Simulation summary

Task: estimate the r2SCAN result for CdSe [P63/mmc] (remark: doubtful: it includes the strain energy of another functional's geometry).
Answer: ΔE relative to the WZ phase 139.9 meV/atom